First-principles data

Task: estimate the rev-vdW-DF2//r²SCAN+rVV10 result for the reaction SiH2(g) + Cl* → SiH2Cl* (insertion in a surface bond) at a surface Ge atom on Cl-covered Ge(001)-2×1 (2.56 nm² cell) (remark: not checked against measurements; a barrierless path may exist; a lower path may exist; a structure isn't fully relaxed; other bonds change too).
Answer: transition-state energy (relative to the separated reactants) -0.90 eV

Task: estimate the r²SCAN result for the gallium-tellurium pair (Ga(As)–Te(As)) in zincblende GaAs (q = -1).
Answer: Bader charge of Ga (one atom 4.5 Å from the defect's centre) 0.64 e, Bader charge of As (mean over 4 atoms 5.3 Å from the defect's centre) -0.67 e, Bader charge of As (mean over 2 atoms 5.4 Å from the defect's centre) -0.67 e and Bader charge of As (one atom 6.0 Å from the defect's centre) -0.67 e